First-principles data

r2SCAN predicts that Am₆ZrO₁₂ (R3̄, #148) has a plasma frequency of 0.68 eV, a rms Fermi velocity of 0.70 ×10⁵ m/s, a resistivity times mean free path of 79.1 ×10⁻¹⁶ Ω m², a lowest plasma frequency of 0.63 eV, a highest plasma frequency of 0.70 eV and a resistivity times mean free path along best axis of 74.5 ×10⁻¹⁶ Ω m². r2SCAN gives CoCr₂SeS₃ (Imm2, #44) a bulk over shear modulus of 1.98, a longitudinal sound speed of 5.75 km/s, a transverse sound speed of 3.16 km/s, a mean sound speed of 3.52 km/s, a Debye temperature of 399 K and a minimum lattice thermal conductivity of 0.97 W/(m K). r2SCAN gives LaPt₂GaGe (P4/nmm, #129) a colour CIELAB (L*) of 74, a colour CIELAB (a*) of 5, a colour CIELAB (b*) of 4 and a colour CIELAB (C*) of 6. r2SCAN predicts that Ca8Mg2Ir (C2/m) has a field gradient Vzz (Mg) of -0.47 ×10²¹ V/m², a field gradient's asymmetry (Mg) of 0.88, a quadrupole coupling size (Mg) of 2.24 MHz and a highest NQR line (Mg) of 0.605 MHz. r2SCAN predicts that LaNi₂Bi₂ (P4/nmm, #129) has an energy of formation of -0.43 eV/atom. r2SCAN+rVV10 gives HgFeCl₁₄ (C2, #5) a calculated band gap of 0.67 eV. HSE06 predicts that Sr4NiRe2O12 (R-3m) has a sizes of the largest moments within atomic spheres (Ni) of 1.73 μB. r2SCAN+rVV10 predicts that C13H6CrO5 (P-1) has an electron density of states mass of 5.2 m_e, an effective density of conduction states at 300 K of 2.9e+20 per cm³, a distance to the next conduction band of 0.16 eV, a hole mass of 47 m_e, a hole density of states mass of 23 m_e and an effective density of valence states at 300 K of 2.8e+21 per cm³.